DFT results

Bi2Te2Se in R-3m / HSE / computed band gap energy E_g of the free-standing monolayer: 1.35 eV
ZrTe5 in Cm / HSE / computed band gap energy E_g of the free-standing monolayer: 0.77 eV
RbHC4O4Cl6 in C2/c / HSE / computed band gap energy E_g of the free-standing monolayer: 6.03 eV
HgC4N2H4Br2 in C2/m / HSE / computed band gap energy E_g of the free-standing monolayer: 2.73 eV